Relaxed structures from a DFT study of Sn on Si's site near the interface of pseudomorphic Si0.75Ge0.25 on Si(001)

They can include metastable forms and reference structures, such as a clean host or a free molecule. Learned potentials proposed many of the starting structures, and made any amorphous part.

A periodic cell (Ge30Si209Sn), relaxed in HSE06:
240
Lattice="12.174 0 0 0 12.174 0 0 0 32.9198" pbc="T T T"
Si 7.914 0.599 0.686
Si 11.563 1.856 0.693
Si 3.037 3.031 0.711
Si 6.678 4.288 0.688
Ge 10.343 5.475 0.714
Si 1.829 6.684 0.708
Si 5.468 7.927 0.706
Ge 9.12 9.136 0.714
Ge 0.63 10.308 0.69
Si 4.27 11.565 0.715
Ge 0.013 0.026 2.086
Si 3.66 1.215 2.079
Ge 7.31 2.444 2.081
Si 10.969 3.633 2.105
Si 2.405 4.85 2.059
Si 6.106 6.11 2.052
Si 9.752 7.31 2.119
Si 1.231 8.478 2.108
Si 4.856 9.739 2.086
Si 8.47 10.981 2.087
Ge 4.248 5.497 3.435
Si 7.91 6.711 3.433
Si 1.866 0.611 3.465
Si 5.468 1.796 3.459
Si 9.164 3.03 3.475
Si 0.602 4.277 3.457
Si 11.582 7.894 3.474
Si 3.04 9.136 3.464
Si 6.669 10.354 3.458
Ge 10.305 11.569 3.496
Si 6.088 0.003 4.835
Si 3.61 7.32 4.837
Si 7.294 8.517 4.783
Si 10.975 9.708 4.825
Si 2.468 10.975 4.82
Si 9.719 1.246 4.893
Ge 1.209 2.435 4.866
Ge 4.868 3.626 4.874
Ge 8.533 4.88 4.85
Si 0.005 6.078 4.854
Si 7.886 0.642 6.218
Si 10.384 5.464 6.248
Si 1.822 6.683 6.221
Ge 5.48 7.885 6.199
Ge 9.135 9.076 6.196
Ge 0.621 10.369 6.219
Si 4.261 11.618 6.195
Si 11.534 1.825 6.268
Si 3.028 3.051 6.282
Si 6.707 4.253 6.259
Si -0.001 0.028 7.64
Si 3.654 1.226 7.612
Si 7.303 2.44 7.614
Si 10.96 3.651 7.633
Si 2.428 4.88 7.62
Si 6.08 6.053 7.618
Si 9.722 7.246 7.615
Si 1.208 8.498 7.579
Ge 4.881 9.787 7.594
Ge 8.539 10.974 7.605
Si 1.834 0.631 8.983
Si 5.474 1.858 8.969
Si 9.128 3.029 8.986
Si 0.613 4.267 8.995
Si 4.263 5.448 8.98
Si 7.903 6.646 8.968
Ge 11.554 7.915 8.999
Ge 3.005 9.145 8.996
Si 6.712 10.356 8.995
Si 10.375 11.571 9.016
Si 1.254 2.454 10.348
Si 8.49 4.841 10.342
Ge 6.111 0.031 10.365
Si 9.727 1.207 10.353
Si 4.87 3.65 10.368
Si 0.027 6.075 10.38
Ge 3.66 7.268 10.404
Ge 7.315 8.502 10.37
Si 10.951 9.762 10.407
Si 2.373 10.989 10.368
Ge 11.587 1.787 11.726
Si 3.049 3.064 11.74
Si 6.695 4.253 11.737
Ge 10.319 5.509 11.729
Si 7.943 0.634 11.773
Si 1.809 6.671 11.788
Si 5.501 7.872 11.791
Si 9.135 9.161 11.774
Si 0.605 10.342 11.763
Ge 4.219 11.579 11.757
Si 3.616 1.256 13.127
Si 7.322 2.455 13.12
Si 2.45 4.863 13.14
Si 6.111 6.055 13.139
Si 9.698 7.34 13.139
Si 1.239 8.524 13.115
Si 8.512 10.977 13.134
Ge 10.949 3.644 13.155
Ge 4.877 9.711 13.182
Si 0.008 12.133 13.154
Si 1.836 0.59 14.489
Ge 5.477 1.828 14.52
Si 9.089 3.077 14.533
Si 0.64 4.237 14.494
Si 4.286 5.465 14.499
Si 7.907 6.704 14.525
Ge 11.557 7.951 14.507
Si 3.014 9.101 14.548
Si 6.73 10.358 14.549
Si 10.33 11.569 14.489
Ge 9.714 1.226 15.907
Ge 1.23 2.415 15.914
Si 4.874 3.677 15.918
Si 8.51 4.893 15.907
Ge 0.004 6.044 15.894
Si 3.686 7.274 15.871
Si 7.313 8.524 15.904
Si 10.915 9.793 15.89
Si 2.444 10.968 15.867
Si 6.084 12.149 15.923
Si 1.91 6.566 17.209
Si 0.562 10.497 17.175
Si 7.878 0.599 17.305
Si 11.545 1.861 17.314
Si 3.088 3.021 17.3
Si 6.696 4.272 17.278
Si 10.318 5.479 17.296
Si 5.484 7.909 17.267
Si 9.127 9.14 17.281
Si 4.255 11.541 17.273
Si 3.675 1.192 18.645
Si 7.296 2.442 18.646
Si 6.069 6.085 18.643
Si 9.691 7.302 18.65
Sn 1.221 8.535 18.642
Si 4.913 9.74 18.644
Si 12.168 0.046 18.654
Si 10.934 3.674 18.665
Si 2.451 4.821 18.661
Si 8.532 10.961 18.655
Si 1.839 0.613 20.008
Si 5.483 1.825 20.016
Si 9.117 3.041 20.019
Si 0.599 4.264 20.013
Si 4.257 5.478 20.018
Si 7.88 6.691 20.012
Si 6.72 10.353 20.015
Si 10.356 11.565 20.012
Si 11.434 7.87 20.105
Si 3.178 9.179 20.111
Si 6.093 0.002 21.378
Si 9.737 1.214 21.375
Si 1.217 2.436 21.371
Si 4.869 3.652 21.377
Si 8.512 4.87 21.376
Si 12.157 6.064 21.407
Si 3.678 7.295 21.408
Si 7.3 8.521 21.382
Si 10.928 9.75 21.406
Si 2.456 10.988 21.407
Si 7.915 0.606 22.741
Si 11.565 1.824 22.733
Si 3.041 3.05 22.735
Si 6.694 4.259 22.741
Si 1.823 6.703 22.739
Si 0.611 10.346 22.735
Si 10.335 5.457 22.756
Si 5.494 7.905 22.764
Si 9.111 9.139 22.761
Si 4.273 11.591 22.76
Si -0.001 -0.001 24.095
Si 3.656 1.237 24.111
Si 7.305 2.433 24.099
Si 10.95 3.637 24.11
Si 2.432 4.874 24.096
Si 6.099 6.08 24.115
Si 9.738 7.301 24.101
Si 1.216 8.525 24.101
Si 4.87 9.744 24.102
Si 8.509 10.962 24.116
Si 1.824 0.614 25.456
Si 5.481 1.835 25.466
Si 9.127 3.033 25.467
Si 0.607 4.262 25.457
Si 4.26 5.479 25.458
Si 7.922 6.69 25.47
Si 11.563 7.913 25.459
Si 3.043 9.136 25.457
Si 6.686 10.351 25.471
Si 10.347 11.566 25.461
Si 6.079 0.004 26.825
Si 9.737 1.213 26.828
Si 1.216 2.439 26.819
Si 4.87 3.658 26.822
Si 8.524 4.862 26.826
Si 12.173 6.087 26.818
Si 3.651 7.307 26.812
Si 7.306 8.52 26.82
Si 10.956 9.739 26.818
Si 2.433 10.962 26.815
Si 7.907 0.606 28.181
Si 11.566 1.831 28.181
Si 3.045 3.046 28.177
Si 6.693 4.26 28.183
Si 10.349 5.473 28.18
Si 1.827 6.699 28.173
Si 5.477 7.91 28.171
Si 9.13 9.133 28.179
Si 0.61 10.35 28.173
Si 4.254 11.569 28.181
Si 0.005 0.002 29.533
Si 3.649 1.223 29.541
Si 7.298 2.432 29.541
Si 10.958 3.653 29.546
Si 2.436 4.874 29.532
Si 6.078 6.086 29.535
Si 9.734 7.301 29.531
Si 1.221 8.525 29.532
Si 4.871 9.736 29.527
Si 8.52 10.958 29.54
Si 1.826 0.61 30.898
Si 5.473 1.827 30.907
Si 9.124 3.04 30.897
Si 0.617 4.265 30.896
Si 4.255 5.48 30.902
Si 7.902 6.698 30.887
Si 11.564 7.908 30.879
Si 3.053 9.125 30.891
Si 6.689 10.349 30.892
Si 10.351 11.574 30.889
Si 8.494 4.867 32.239
Si 0.02 6.099 32.246
Si 7.273 8.515 32.244
Si 10.953 9.736 32.22
Si 2.475 10.96 32.241
Si 9.743 1.219 32.261
Si 1.22 2.438 32.257
Si 4.855 3.654 32.266
Si 3.649 7.305 32.268
Si 6.085 12.171 32.26

A periodic cell (Ge60Si419Sn), relaxed in HSE06:
480
Lattice="12.174 12.174 0 -12.174 12.174 0 0 0 32.9198" pbc="T T T"
Si -0.61 1.855 0.691
Ge -1.831 5.475 0.714
Si 1.83 6.684 0.708
Si -6.706 7.926 0.705
Si 5.469 7.927 0.705
Ge -3.054 9.135 0.713
Ge 9.121 9.136 0.713
Ge 0.63 10.308 0.69
Si -7.904 11.565 0.714
Si 4.27 11.565 0.714
Si -4.26 12.773 0.686
Si 7.915 12.774 0.685
Si -0.611 14.03 0.692
Si -9.136 15.205 0.711
Si 3.037 15.205 0.71
Si -5.495 16.462 0.688
Si 6.679 16.462 0.688
Ge -1.831 17.649 0.714
Si 1.83 18.858 0.707
Ge 0.63 22.482 0.689
Ge 0.013 0.026 2.086
Si -1.205 3.632 2.105
Si 2.405 4.849 2.058
Si -6.068 6.11 2.052
Si 6.106 6.111 2.052
Si -2.422 7.31 2.119
Si 1.231 8.478 2.107
Si -7.318 9.739 2.086
Si 4.856 9.739 2.086
Si -3.704 10.98 2.086
Si 8.47 10.98 2.086
Ge 0.013 12.2 2.086
Si -8.514 13.389 2.079
Si 3.659 13.389 2.078
Ge -4.864 14.618 2.081
Ge 7.31 14.618 2.081
Si -1.205 15.807 2.105
Si 2.405 17.023 2.058
Si -2.422 19.484 2.119
Si 1.231 20.652 2.107
Ge 4.248 5.497 3.436
Si -4.264 6.71 3.434
Ge 4.248 17.671 3.436
Si -4.263 18.885 3.434
Si -3.01 3.029 3.476
Si 0.603 4.276 3.459
Si -0.592 7.893 3.475
Si -9.134 9.136 3.465
Si 3.04 9.136 3.464
Si -5.505 10.353 3.46
Si 6.669 10.354 3.459
Ge -1.869 11.569 3.497
Ge 10.305 11.569 3.497
Si -10.308 12.785 3.466
Si 1.865 12.785 3.466
Si -6.705 13.97 3.46
Si 5.469 13.97 3.46
Si -3.01 15.204 3.476
Si 0.602 16.45 3.458
Si -0.592 20.068 3.476
Si 3.61 7.32 4.838
Si -4.88 8.516 4.785
Si 7.295 8.518 4.785
Si -1.2 9.708 4.826
Si -9.706 10.975 4.822
Si 2.468 10.975 4.821
Si -6.086 12.177 4.838
Si 6.088 12.177 4.837
Si 3.61 19.494 4.839
Si -1.2 21.883 4.827
Ge 1.21 2.435 4.868
Ge -3.641 4.88 4.852
Si 0.005 6.078 4.855
Si -2.455 13.42 4.894
Si 9.72 13.419 4.894
Ge 1.208 14.609 4.868
Ge -7.305 15.8 4.876
Ge 4.868 15.8 4.876
Ge -3.641 17.054 4.852
Si 0.005 18.251 4.856
Si 1.822 6.682 6.223
Ge -6.694 7.884 6.203
Ge 5.48 7.885 6.201
Ge -3.04 9.076 6.198
Ge 0.621 10.368 6.221
Si -7.913 11.618 6.199
Si 4.261 11.617 6.197
Si -4.288 12.816 6.222
Si 7.886 12.816 6.221
Si 1.822 18.856 6.223
Ge -3.039 21.252 6.201
Ge 0.621 22.543 6.222
Si -0.64 1.826 6.27
Si 3.03 3.05 6.286
Si -1.79 5.464 6.25
Si -0.641 14 6.272
Si 3.028 15.224 6.284
Si -5.466 16.426 6.263
Si 6.708 16.427 6.262
Si -1.79 17.638 6.252
Si 0 0.03 7.643
Si -1.214 3.651 7.635
Si 2.429 4.879 7.622
Si -2.452 7.246 7.617
Si 1.208 8.498 7.581
Ge -7.293 9.787 7.598
Ge 4.881 9.787 7.597
Ge -3.635 10.974 7.608
Ge 8.54 10.976 7.611
Si -0.001 12.202 7.642
Si -8.517 13.4 7.619
Si 3.654 13.399 7.615
Si -4.871 14.614 7.619
Si 7.303 14.614 7.617
Si -1.216 15.824 7.639
Si 2.428 17.052 7.623
Si -6.094 18.227 7.621
Si 6.08 18.225 7.624
Si -2.452 19.42 7.618
Si 1.208 20.672 7.58
Si 0.614 4.268 8.998
Si 4.263 5.448 8.984
Si -4.27 6.647 8.973
Ge -0.62 7.915 9.002
Ge 3.005 9.144 9
Si -5.462 10.356 8.999
Si 6.711 10.356 9
Si -1.8 11.571 9.02
Si 10.377 11.576 9.023
Si -10.34 12.806 8.988
Si 1.834 12.804 8.986
Si -6.697 14.03 8.979
Si 5.473 14.031 8.973
Si -3.049 15.203 8.996
Si 9.128 15.203 8.99
Si 0.614 16.44 9
Si 4.261 17.618 8.987
Si -4.271 18.82 8.972
Ge -0.619 20.089 9.002
Ge 3.005 21.318 8.999
Si -3.683 4.84 10.346
Si 1.255 2.457 10.354
Si 0.027 6.076 10.384
Ge 3.66 7.268 10.408
Ge -4.858 8.503 10.375
Ge 7.315 8.501 10.374
Si -1.222 9.762 10.411
Si -9.8 10.988 10.372
Si 2.374 10.988 10.372
Ge -6.056 12.202 10.376
Ge 6.111 12.204 10.369
Si -2.447 13.38 10.36
Si 9.731 13.388 10.363
Si 1.254 14.626 10.354
Si -7.304 15.825 10.375
Si 4.866 15.818 10.377
Si -3.69 17.017 10.352
Si 0.026 18.249 10.383
Ge 3.659 19.442 10.407
Si -1.222 21.937 10.41
Ge -0.583 1.799 11.741
Si 3.048 3.067 11.748
Ge -1.855 5.51 11.734
Ge -0.586 13.957 11.732
Si 6.694 16.425 11.74
Ge -1.856 17.682 11.733
Si 1.809 6.673 11.793
Si -6.674 7.872 11.794
Si 5.5 7.871 11.796
Si -3.038 9.162 11.78
Si 9.136 9.161 11.777
Si 0.606 10.34 11.768
Ge -7.954 11.58 11.76
Ge 4.219 11.578 11.761
Si -4.222 12.803 11.789
Si 7.944 12.808 11.776
Si 3.045 15.227 11.755
Si -5.486 16.431 11.753
Si 1.809 18.844 11.792
Si 0.606 22.517 11.767
Si 2.449 4.867 13.149
Si -2.478 7.34 13.14
Si 1.239 8.524 13.122
Si 8.514 10.978 13.135
Si -8.558 13.431 13.13
Si 3.609 13.415 13.147
Si -4.852 14.629 13.127
Si 7.322 14.629 13.123
Si 2.45 17.035 13.145
Si 6.11 18.229 13.141
Si -2.477 19.513 13.141
Si 1.239 20.698 13.12
Ge -1.218 3.66 13.177
Ge -7.295 9.712 13.184
Ge 4.878 9.711 13.184
Si -3.646 10.972 13.155
Si 0.01 12.129 13.162
Ge -1.226 15.817 13.158
Si -6.078 18.235 13.16
Si 0.008 24.31 13.158
Si 0.649 4.261 14.523
Si 4.264 5.477 14.527
Si -4.269 6.704 14.526
Ge -0.62 7.949 14.51
Si -1.821 11.556 14.518
Si 10.33 11.568 14.492
Si 1.827 12.741 14.518
Si -10.338 12.768 14.493
Ge -6.699 14.005 14.525
Ge 5.478 14.001 14.524
Si -3.083 15.248 14.538
Si 9.089 15.252 14.537
Si 0.639 16.407 14.498
Si 4.285 17.639 14.502
Si -4.268 18.876 14.53
Ge -0.617 20.122 14.511
Si 3.017 9.101 14.552
Si -5.443 10.359 14.554
Si 6.732 10.357 14.55
Si 3.015 21.277 14.552
Ge 1.229 2.42 15.918
Si -3.664 4.893 15.908
Ge 0.018 6.076 15.93
Si 3.656 7.292 15.907
Si -4.86 8.525 15.905
Si 7.313 8.522 15.905
Si -1.228 9.774 15.925
Si 2.432 10.937 15.902
Si -9.731 10.972 15.869
Si 6.085 12.148 15.923
Si -6.091 12.153 15.926
Ge -2.457 13.396 15.911
Ge 9.713 13.399 15.909
Ge 1.232 14.586 15.918
Si -7.303 15.855 15.922
Si 4.875 15.852 15.92
Si -3.663 17.063 15.91
Ge 0.005 18.214 15.897
Si 3.688 19.45 15.874
Si -1.26 21.965 15.893
Si 1.911 18.739 17.211
Si 0.56 22.671 17.176
Si -0.631 1.863 17.317
Si -1.856 5.482 17.295
Si 1.863 6.702 17.31
Si -6.689 7.916 17.268
Si 5.482 7.912 17.266
Si -3.044 9.137 17.28
Si 9.126 9.133 17.283
Si 0.608 10.358 17.278
Si 4.256 11.538 17.271
Si -7.924 11.557 17.275
Si -4.295 12.772 17.307
Si 7.877 12.77 17.306
Si -0.616 14.001 17.316
Si -9.099 15.229 17.302
Si 3.09 15.193 17.302
Si -5.479 16.447 17.28
Si 6.698 16.449 17.279
Si -1.85 17.636 17.299
Si -6.083 6.096 18.643
Si 6.065 6.087 18.643
Si -2.437 7.317 18.646
Si 1.222 8.532 18.645
Si 4.869 9.725 18.641
Si -7.263 9.751 18.643
Si -8.511 13.389 18.645
Si 3.673 13.362 18.645
Si -4.878 14.616 18.646
Si 7.296 14.616 18.646
Si -2.48 19.465 18.649
Sn 1.221 20.709 18.642
Si -0.016 0.043 18.654
Si -1.239 3.677 18.664
Si 2.435 4.867 18.663
Si 8.509 10.949 18.654
Si -3.638 10.959 18.654
Si 0.009 12.174 18.656
Si -1.228 15.824 18.664
Si 2.461 16.997 18.662
Si 0.602 4.266 20.014
Si 4.254 5.478 20.019
Si -4.26 6.703 20.01
Si -0.605 7.915 20.004
Si 3.044 9.134 20.011
Si 6.686 10.341 20.013
Si -5.452 10.354 20.013
Si -1.815 11.566 20.013
Si 10.34 11.559 20.009
Si -10.342 12.788 20.006
Si 1.836 12.785 20.008
Si -6.694 14.001 20.015
Si 5.482 13.998 20.014
Si -3.054 15.213 20.017
Si 9.118 15.216 20.017
Si 0.606 16.437 20.011
Si 4.273 17.657 20.015
Si -4.296 18.863 20.01
Si -8.995 9.181 20.11
Si -0.74 20.042 20.103
Si 1.216 2.436 21.369
Si -3.657 4.873 21.372
Si 0 6.092 21.372
Si 3.648 7.308 21.374
Si -4.868 8.522 21.378
Si 7.295 8.52 21.378
Si -1.215 9.737 21.371
Si -9.719 10.99 21.404
Si 2.439 10.96 21.372
Si -6.081 12.176 21.374
Si 6.089 12.172 21.373
Si -2.435 13.388 21.374
Si 9.734 13.387 21.372
Si 1.218 14.61 21.369
Si -7.306 15.826 21.376
Si 4.872 15.827 21.374
Si -3.661 17.043 21.373
Si -0.016 18.236 21.404
Si 3.682 19.47 21.405
Si -1.249 21.922 21.403
Si -0.611 1.824 22.729
Si 3.04 3.048 22.734
Si -1.827 5.479 22.729
Si 1.823 6.7 22.734
Si 5.471 7.914 22.737
Si -3.04 9.129 22.734
Si 0.611 10.349 22.731
Si 4.261 11.569 22.733
Si -4.258 12.78 22.737
Si 7.912 12.778 22.737
Si -0.608 13.999 22.732
Si 3.042 15.223 22.73
Si -5.481 16.433 22.737
Si 6.697 16.435 22.737
Si 1.825 18.876 22.735
Si 0.609 22.521 22.731
Si -6.675 7.905 22.76
Si 9.107 9.139 22.758
Si -7.9 11.591 22.758
Si -1.839 17.632 22.753
Si -0.002 0 24.091
Si -1.218 3.652 24.09
Si 2.432 4.873 24.092
Si -6.074 6.08 24.111
Si 6.084 6.087 24.095
Si -2.433 7.302 24.094
Si 1.216 8.525 24.094
Si -7.301 9.743 24.097
Si 4.867 9.742 24.094
Si -3.651 10.955 24.096
Si 8.508 10.962 24.113
Si -0.001 12.174 24.092
Si -8.517 13.409 24.109
Si 3.65 13.396 24.091
Si -4.869 14.607 24.096
Si 7.305 14.607 24.093
Si -1.224 15.812 24.108
Si 2.433 17.047 24.092
Si -2.439 19.475 24.097
Si 1.216 20.699 24.096
Si -3.043 3.041 25.452
Si 0.607 4.263 25.452
Si 4.259 5.479 25.453
Si -4.25 6.69 25.464
Si -0.609 7.913 25.454
Si -9.13 9.135 25.453
Si 3.041 9.135 25.453
Si -5.477 10.347 25.457
Si 6.684 10.35 25.465
Si -1.825 11.566 25.456
Si 10.347 11.567 25.457
Si -10.35 12.787 25.453
Si 1.824 12.787 25.451
Si -6.692 14.008 25.463
Si 5.476 14.001 25.451
Si -3.048 15.208 25.464
Si 0.608 16.436 25.454
Si 4.26 17.652 25.454
Si -4.263 18.867 25.456
Si -0.612 20.087 25.454
Si 1.216 2.439 26.814
Si -3.649 4.862 26.819
Si -0.001 6.087 26.814
Si 3.65 7.307 26.808
Si -4.866 8.52 26.814
Si 7.303 8.521 26.814
Si -1.217 9.739 26.814
Si -9.74 10.961 26.811
Si 2.433 10.962 26.811
Si -6.089 12.174 26.816
Si 6.078 12.178 26.818
Si -2.437 13.386 26.823
Si 9.74 13.393 26.817
Si 1.217 14.612 26.814
Si -7.303 15.832 26.817
Si 4.868 15.825 26.811
Si -3.656 17.039 26.816
Si -0.002 18.262 26.815
Si 3.651 19.48 26.809
Si -1.218 21.914 26.814
Si -0.607 1.831 28.177
Si 3.045 3.046 28.172
Si -1.825 5.472 28.176
Si 1.827 6.699 28.17
Si -6.695 7.91 28.166
Si 5.477 7.91 28.168
Si -3.043 9.132 28.175
Si 9.129 9.133 28.174
Si 0.61 10.35 28.17
Si -7.916 11.567 28.174
Si 4.254 11.569 28.178
Si -4.266 12.78 28.178
Si 7.908 12.783 28.172
Si -0.607 14.004 28.176
Si 3.045 15.219 28.173
Si -5.481 16.435 28.179
Si 6.692 16.431 28.173
Si -1.829 17.648 28.173
Si 1.827 18.873 28.17
Si 0.61 22.524 28.17
Si -1.216 3.653 29.543
Si 2.436 4.874 29.53
Si 6.078 6.086 29.533
Si -2.44 7.3 29.528
Si 1.221 8.525 29.53
Si -7.302 9.735 29.523
Si 4.871 9.736 29.524
Si -3.654 10.958 29.537
Si 8.52 10.96 29.533
Si -12.169 12.176 29.53
Si 0.005 12.176 29.53
Si -8.522 13.396 29.535
Si 3.65 13.397 29.538
Si -4.876 14.605 29.537
Si 7.298 14.605 29.535
Si -1.218 15.828 29.54
Si 2.436 17.048 29.529
Si 6.078 18.257 29.529
Si -2.441 19.475 29.527
Si 1.221 20.699 29.53
Si 0.617 4.265 30.894
Si 4.255 5.48 30.9
Si -4.272 6.696 30.883
Si -0.61 7.908 30.878
Si -9.12 9.125 30.889
Si 3.053 9.125 30.89
Si -5.485 10.348 30.89
Si 6.69 10.35 30.888
Si -1.822 11.574 30.887
Si 10.351 11.574 30.886
Si -10.346 12.784 30.895
Si 1.827 12.784 30.896
Si -6.701 14.001 30.904
Si 5.473 14.001 30.903
Si -3.05 15.213 30.894
Si 9.124 15.213 30.894
Si 0.616 16.439 30.892
Si 4.255 17.654 30.899
Si -4.272 18.872 30.885
Si -0.61 20.082 30.877
Si -3.68 4.866 32.237
Si 0.02 6.098 32.245
Si -4.901 8.514 32.242
Si 7.274 8.516 32.242
Si -1.221 9.735 32.219
Si -9.699 10.96 32.239
Si 2.475 10.961 32.239
Si -3.68 17.041 32.237
Si 0.019 18.272 32.244
Si -1.221 21.91 32.218
Si 1.221 2.437 32.255
Si 3.649 7.305 32.267
Si -6.088 12.17 32.258
Si 6.086 12.171 32.258
Si -2.431 13.393 32.259
Si 9.743 13.392 32.259
Si 1.219 14.612 32.255
Si -7.319 15.828 32.264
Si 4.855 15.828 32.263
Si 3.649 19.478 32.266
